DFT (LDA) run on boron- and yttrium-codoped wurtzite AlN, with 12.5% and 12.5% of cation sites occupied, respectively, zero stress, one Al36B6Y6N48 special quasirandom structure (SQS) finished: longitudinal wave velocity along the c axis at constant electric displacement = 9.28 km/s
ωB97M-V//ωB97X-D3(BJ) run on the gas-phase dissociative ionization e⁻ + SiMe(OH) → SiMe + OH⁺ + 2 e⁻ (remark: not checked against measurements) finished: 0 K thermochemical limit for the reaction = 18.27 eV
DFT-HSE06 run on beta-Si3N4, Si-site Y, charge -2, spin 1/2, about Cs symmetry, nucleus: Si with 4 N at 1.72 to 1.73 Å, 7.39 Å from the atom with the most spin (remark: this charge is never the stable one; the isotropic part lacks core polarization) finished: A_iso(²⁹Si) = -10.2 MHz, anisotropic part b of the silicon-29 hyperfine interaction (where A∥ = a + 2b) = -0.55 MHz
DFT-r2SCAN run on amorphous In-Ga-Zn-O (In:Ga:Zn = 2:1:2) (remark: a learned potential made the glass) finished: average number of nearest neighbors per O atom = 3.64
scalar-relativistic r²SCAN run on an isolated pair of neutral Kr and Re atoms, lowest electronic state found, positive if the Re end is positive finished: μ(R = 1.4 Å) = -0.19 D, μ(R = 1.5 Å) = -0.35 D, μ(R = 1.6 Å) = -0.59 D, μ(R = 1.8 Å) = -1.17 D, μ(R = 2 Å) = -3.93 D, μ(R = 2.2 Å) = -3.60 D
rev-vdW-DF2 run on ligand-elimination step Mo(OH)* + H* → Mo* + H2O* on Mo(110) (remark: this method puts whole depositions too far uphill) finished: reaction energy with each species adsorbed separately = 1.07 eV
r²SCAN+rVV10 run on amorphous SiO2 with 4.1 OH per nm², reaction MoF6 → MoF5* + F* at a full inhibitor layer of butylphosphonic acid (bound by BuPO3H2 + OH* → PC4H10O3* + H2O; 3.4 per nm²), 1.45 nm² cell (remark: an unconfirmed saddle; one patch of a glass that a learned potential made; the slab has a lower form) finished: net Bader charge of the reacting Si atom at the TS = 3.35 e, net Bader charge of the reacting O atom at the TS = -1.54 e, net Bader charge of the reacting Mo atom at the TS = 3.16 e, net Bader charge of the reacting F atom at the TS = -0.71 e
HSE06 on r²SCAN+rVV10 geometries run on bilayer van der Waals heterostructure of CdBr2 on InSe with parallel AbbA BcA stacking, site letters run upward, cations lowercase and anions uppercase, layers constrained to equal in-plane lattice constants (remark: not checked against measurements) finished: energy of the top of the valence band measured from the vacuum level on the upper side, at 0.26 of the distance from Γ to K = -6.411 eV, proportion of the valence-band-edge state localised in layer 1 from the bottom = 96 %, proportion of the valence-band-edge state localised in layer 2 from the bottom = 4 %, conduction band edge at Γ with respect to the vacuum level above the slab = -4.037 eV, proportion of the conduction-band-edge state localised in layer 1 from the bottom = 82 %, proportion of the conduction-band-edge state localised in layer 2 from the bottom = 18 %
RPBE//rev-vdW-DF2 run on CO2 adsorbed on the Ir(111) surface precovered with 5.8 × 10^14 O atoms/cm², simulation cell of 1.03 nm² in the surface plane (remark: the same calculation in rev-vdW-DF2 missed its lab check on clean surfaces) finished: adsorbate binding energy (negative = attractive) = 0.15 eV, change in adsorbate binding energy from the clean surface (positive = weakened, negative = strengthened) = 0.04 eV
DFT-HSE06 run on interstitial O2 molecule in a-InGaZnO of composition In:Ga:Zn = 3:1:1, at a void-edge site hosting molecular O2 (S = 1) at q = 0, neither O coordinated to a metal, E_F = E_C, O2 gas reference (remark: a learned potential made the glass; not checked against measurements, and a related check on crystals missed; without dispersion; one site in one model) finished: formation energy of the defect in the 0 charge state = 0.79 eV, formation energy of the defect in the -1 charge state = 0.77 eV, formation energy of the defect in the -2 charge state = 0.80 eV
HSE06-D3(BJ)//r²SCAN+rVV10 run on anatase TiO2(101) after fluorination to 10.3 F nm⁻², reaction Ti* + F* + SiCl4(g) → TiCl* + SiFCl3(g) at a top Ti atom (originally bonded to 4 O and 2 F), lateral cell area of 1.16 nm² (remark: not checked against measurements) finished: reaction energy of the ligand's uptake = -0.34 eV
r²SCAN on PBEsol geometries run on Cu (space group Fm-3m), Si randomly substituted for Cu, N_defects/N_sites = 2.9/100 finished: g(E_F), electronic density of states per atom at the Fermi level = 0.29 states/(eV atom)
DFT-HSE06 run on an adatom of Ru on free-standing monolayer 2H-WSe2 (remark: the same atoms are lower as another defect; such sites, shapes and spins missed their lab check) finished: out-of-plane height of Ru above the monolayer's outer atomic plane in the 0 charge state = 1.24 Å, Bader net charge on ruthenium in charge state 0 = 0.15 e, net spin magnetic moment (q = -1) = 1 μB, separation between the Ru atom and its closest neighbour, Se, for q = -1 = 2.30 Å, out-of-plane height of Ru above the monolayer's outer atomic plane in the -1 charge state = 1.15 Å, Bader net charge on ruthenium in charge state -1 = -0.03 e
r²SCAN-D4/SMD//B3LYP-D4 run on aqueous-phase attack of the OH⁻ ion that cleaves the Si–N bond of Si(NH2)2(OH)-NHSiH3 (a cluster representing silicon nitride), 3 added explicit waters, c(etchant) = 1 mol/L, along the associative path (remark: this method missed its lab check; the change with temperature is unreliable; ωB97M-V's Si-N barriers are far below those from measured etch rates) finished: common logarithm of the transition-state theory (TST) rate per bond per second in 1 molar etchant at 80 °C = 3.7
rev-vdW-DF2 run on benzene adsorbed on bare W(110), molecularly adsorbed at 0.88 per nm² (remark: the same calculation in r2SCAN+rVV10 missed its lab check) finished: electronic adsorption energy ΔE_ads, exothermic negative = -2.53 eV
PBE0-D3(BJ)//ωB97X-D3(BJ) run on the gas-phase dissociation SbO(OH)2 → Sb(OH)2 + O (remark: not checked against measurements) finished: bond dissociation energy (BDE) at 0 K = 3.22 eV
ωB97M-V/C-PCM//B3LYP-D4 run on Ge–N bond breaking by HF(aq) aided by H3O⁺(aq) at an oxidized germanium nitride surface (cluster model: Ge(OH)3-NH2), extra explicit H2O: 3, etchant: 1 mol/L, preassociated, mechanism: associative (remark: this method missed its lab check) finished: Gibbs free energy of the reactant complex relative to the separated reactants at 25 °C = -5.2 kJ mol⁻¹, free energy ΔG of the reaction intermediate referenced to infinitely separated reactants (adduct, 25 °C) = -62.0 kJ mol⁻¹, ΔG‡(TS2) with respect to the separated reactants for Ge–N bond scission at 25 °C = -4.9 kJ mol⁻¹, Gibbs energy ΔG of the post-reactive complex relative to the reactants at infinite separation (25 °C) = -84.3 kJ mol⁻¹
HSE06 on r²SCAN+rVV10 geometries run on 180° polarization domain wall on the (100) plane of orthorhombic Hf0.5Zr0.5O2 (space group No. 29, Pca2_1), with the tetragonal pattern kept and the polar layers in register, cations ordered in planes that alternate along c (remark: not checked against measurements) finished: computed bandgap energy (of a single domain, on the supercell's k-mesh) = 5.62 eV, computed bandgap energy (with the walls, on the supercell's k-mesh) = 5.33 eV, VBM shift relative to a single domain = 0.17 eV, conduction band minimum relative to that of a single domain = -0.11 eV
DFT-HSE06 run on diamond cubic Si (space group Fd-3m), vacancy of Si next to interstitial O, net spin 1 μB at charge +1 and 0 μB at charge 0 (remark: a lower electronic state was found; one vibration describes it poorly; such values missed their lab check) finished: ħΩ (charge +1, +1/0 configuration coordinate) = 16 meV, dimensionless Huang–Rhys coupling constant S for the defect relaxing in charge state 0 from its charge +1 geometry = 27, ħΩ (charge 0, +1/0 configuration coordinate) = 13 meV, 0 K emission peak width (FWHM) for capture of a CBM electron by the +1 charge state = 0.10 eV
DFT-r2SCAN run on missing O atom near the interface of a Si4O5N2 film on Si(001), 4.7 Å into the amorphous Si4O5N2 from interface 1, total charge 0, reaction: among the atoms of Si-Si + a free H atom, a step that forms Si-H (remark: one path at one site in one model; the start was held apart, and is no minimum; not checked against measurements) finished: energy of the initial state relative to the neutral site alone and a free H atom = -0.14 eV
DFT-r2SCAN run on amorphous InGaZnO4 of low density (4.75 g/cm³), Zn atom (bonded to 4 O at 1.84 to 2.46 Å), defect-free, quenched sample 3 (remark: such values missed their lab check; a learned potential made the glass; the sign means little, as η is near 1) finished: electric quadrupole interaction constant C_Q(⁶⁷Zn) = -42.5 MHz, electric-field-gradient (EFG) asymmetry η = 0.92
r²SCAN on r²SCAN+rVV10 geometries run on bare TiN(100), N atom (in C3H8N; bonded to 2 C, and to Ti of the surface) of the adsorbed product of the step Hf(NEtMe)4 → Hf(NEtMe)3* + NEtMe*, coverage 0.86 per nm² (remark: the product may have lower forms) finished: Bader atomic charge q(N) in the electronic ground state = -1.24 e
harmonic transition-state theory on RPBE//rev-vdW-DF2 run on dissociation of adsorbed CH3C(CH2)CH3 into adsorbed CH3C(CH2)CH2 and H on the Al/Ni-terminated NiAl(110) surface finished: log₁₀(k_−1/s⁻¹), reverse step, per site with θ = 1 for each reacting adsorbate, T = 300 °C = 8.5, log₁₀ of the surface reaction probability per collision from the gas phase at 300 °C = -14.6
B2GP-PLYP-D3(BJ)//ωB97X-D3(BJ) run on gaseous AlBr3(OMe2), name: tribromo(dimethyl ether)aluminium (remark: not checked against measurements) finished: vertical IE = 9.84 eV, AIE = 9.29 eV, adiabatic EA (anion relaxes to weakly associated fragments) = 0.30 eV, vertical detachment energy of the anion (weakly bound fragments) = 2.79 eV
DFT-r2SCAN run on TiAl3 (space group I4/mmm), V_Al–C complex, most stable Al vacancy site, C with 2 Ti and 3 Al neighbors finished: lowest of the three local vibrational mode energies of C (host atoms fixed) = 57 meV, C LVM energy (middle of 3 modes, fixed host) = 68 meV, highest of the three localised-mode energies of carbon (frozen host) = 86 meV
DFT-HSE06 run on Li2IrIn (space group F-43m), r2SCAN structure finished: average Fermi velocity = 10.1 ×10⁵ m/s
DFT-r2SCAN run on cubic diamond (C), substitutional Co dopant finished: unpaired electron count at charge +1 = 0.0, unpaired electron count at charge 0 = 1, unpaired electron count at charge -2 = 3, Co local moment for q = 0 (PAW sphere) = 0.55 μB, Co local moment for q = -2 (PAW sphere) = 1.79 μB
r²SCAN+rVV10 run on polar orthorhombic (Pca21) ZrO2 with Gd on 6.25% of the cation sites and compensating vacancies on 1.56% of the O sites, (001) film at +1% biaxial strain, one quasi-random Zr30Gd2O63 cell finished: average volume per cation = 34.87 Å3, average polar anion displacement relative to the fluorite structure = 0.254 Å, in-plane film stress, averaged over the two in-plane directions (tensile > 0) = 4.1 GPa
ωB97X-D3(BJ) run on gaseous Mg(OMe)2, name: dimethoxomagnesium finished: center-to-ligand Mg-O separation = 1.761 Å, θ(O–Mg–O) = 180 degrees
HSE06+rVV10 on r²SCAN+rVV10 geometries run on single Pt atom on free-standing graphene with a C monovacancy (remark: the same calculation in r2SCAN+rVV10 missed its lab check) finished: depth of the deepest binding site below the free-atom energy (positive if bound) = 7.34 eV, E_TS (through-sheet penetration, free atom = 0) = -4.00 eV, energy of the most strongly bound site measured from the adatom state on the pristine sheet = -5.74 eV, transition-state energy for passing through the sheet, relative to an adatom on the pristine sheet = -2.41 eV
HSE06-D3(BJ)//r²SCAN+rVV10 run on otherwise hydrogen-terminated Si(001) 2x1 surface with rebonded SB-type steps, reaction CH3* + H* → CH4(g) (recombinative desorption) at two neighbouring rebonded atoms at a step's foot (Ge-CH3 and Ge-H), 4.73 nm² slab cell (remark: not checked against measurements; a state with two lone dangling bonds may have a lower, spin-polarized form) finished: reaction energy ΔE_r to the isolated products = 1.38 eV, ΔE(ads. products), pre-desorption reaction energy = 1.21 eV, E_des of the gaseous product = 0.17 eV
harmonic transition-state theory on RPBE//rev-vdW-DF2 run on decomposition of adsorbed CH3CC to adsorbed CH2CC and adsorbed H on the nitrogen-terminated (10-11) face of ε-TaN finished: log₁₀ of the forward rate constant k_f (s⁻¹) at 200 °C = 8.5, log₁₀ of the forward rate constant k_f (s⁻¹) at 300 °C = 9.3, log₁₀ of the forward rate constant k_f (s⁻¹) at 400 °C = 9.8, log₁₀(k_−1/s⁻¹), reverse step, per site with θ = 1 for each reacting adsorbate, T = 300 °C = 2.1